{"formula": "CuCoCa2O4", "sg": "Immm, orthorhombic", "case": "Immm site ordering, fraction of unlike pairs = 50%", "xc": "PBEsol", "energy of formation [eV per atom]": -1.78}
{"formula": "Al2Ru12Ge", "sg": "I4/m, tetragonal", "xc": "r2SCAN", "energy of formation [eV per atom]": -0.04}
{"formula": "Ge2S3Se", "sg": "Pm, monoclinic", "xc": "RPA@r²SCAN", "energy of formation [eV per atom]": -0.31}
{"formula": "SrB2PbSe6", "sg": "R-3, rhombohedral", "xc": "MACE-MPA-0 (machine-learned potential)", "energy of formation [eV per atom]": -0.44}
{"formula": "GeO", "sg": "Pmma, orthorhombic", "xc": "HSE06+D3(BJ)", "remark": "doubtful: it includes the strain energy of another functional's geometry", "energy of formation [eV per atom]": -1.00, "lab value": "GeO (phase not stated): formation enthalpy -261.9 kJ/mol, or -1.357 eV/atom (298.15 K, brown form)"}
{"formula": "Sc4La2Sb2S", "sg": "Cm, monoclinic", "xc": "BEEF-vdW", "remark": "doubtful: it includes the strain energy of another functional's geometry", "energy of formation [eV per atom]": -0.84}
{"formula": "FeCu2BaS4", "sg": "I-42m, tetragonal", "xc": "SevenNet-0 (machine-learned potential)", "energy of formation [eV per atom]": -0.70}
{"formula": "Pt3SnTe8", "sg": "P-3m1, trigonal", "xc": "rev-vdW-DF2", "energy of formation [eV per atom]": -0.32}
{"formula": "Li2HPSe4", "sg": "P1, triclinic", "xc": "PBEsol", "energy of formation [eV per atom]": -0.48}
{"formula": "TiHf2N", "sg": "Cmmm, orthorhombic", "xc": "MS1", "energy of formation [eV per atom]": -0.84}
{"formula": "LiTiIrSi", "sg": "F-43m", "xc": "TPSS", "energy of formation [eV per atom]": -0.81}
{"formula": "TiZnCdSe4", "sg": "I-4, tetragonal", "xc": "PET-OMat-S (machine-learned potential)", "energy of formation [eV per atom]": -0.73}